1. amorphous SiO2 surface bearing 4.1 OH groups per nm², WF6 adsorbed on a full inhibitor layer of bis(dimethylamino)dimethylsilane (bound by SiMe2(NMe2)2 + H* → SiC4H12N* + C2H7N; 2.1 per nm²), A = 1.45 nm² per cell: HSE06-D3(BJ)//r2SCAN+rVV10 (remark: not checked against measurements; one patch of a glass that a learned potential made; the slab has a lower form) molecular adsorption energy (negative if bound) -0.46 eV
2. cleavage of the Si–O bond by HF in water for the Si(OSiH3)F2-OSiH3 cluster model of SiO2, 1 further explicit water, etchant at 1 mol/L, associative path: DLPNO-CCSD(T)/CBS//B3LYP-D4 plus ωB97M-V/SMD solvation (remark: this method missed its lab check) Gibbs energy of the reactant complex relative to the separated reactants (25 °C) 26.2 kJ/mol, Gibbs energy of the first intermediate relative to the separated reactants (adduct, 25 °C) 57.7 kJ/mol, Gibbs energy of the second transition state relative to the separated reactants (H transfer, 25 °C) 58.4 kJ/mol, Gibbs energy of the second intermediate relative to the separated reactants (adduct, 25 °C) 38.6 kJ/mol, Gibbs energy of the third transition state relative to the separated reactants (Si-O breaks, 25 °C) 42.4 kJ/mol, Gibbs energy of the product complex relative to the separated reactants (25 °C) 31.7 kJ/mol
3. bare a-InGaZnO4 surface, In atom (in C6H15InN; bonded to 2 C and N, and to O of the surface) of reacted (3-dimethylaminopropyl)dimethylindium (split into C6H15InN (on O) and CH3 (on In)), at a coverage of 0.86/nm²: HSE06 ΔSCF on r2SCAN+rVV10 geometries (remark: its lab check passed, but had no case like this; one small patch, and a learned potential made the glass; its calibration, in a metal, may not carry over; other products may be lower) core-level In 3d5/2 binding energy (from the vacuum level of the adsorbate-free surface, calibrated to one measured line) 450.44 eV
4. supported Au_4 cluster on bare AlN(10-10), most stable structure located, not reacted with the substrate: r2SCAN+rVV10 (remark: this method missed its lab check; a larger cell may hold a lower, longer shape) binding energy per atom against isolated adatoms (positive if bound) 0.72 eV, energy to detach one atom as an isolated adatom 1.08 eV, energy per atom relative to the bulk metal 0.66 eV, binding energy per atom against free atoms (positive if bound) 3.15 eV, energy to split into adsorbed clusters of 2 and 2 atoms 0.45 eV